Computed values

With r2SCAN with semicore states, we obtain for an O atom (bonded to 2 In and 1 Ga at 1.86 to 2.13 Å) in InGaZnO₄ (amorphous, quench rate = 270 K/ps) (pristine structure from quench run 3) (remark: such values missed their lab check; a learned potential made the glass) a ¹⁷O quadrupole coupling C_Q (eQV_zz/h) of 4.64 MHz.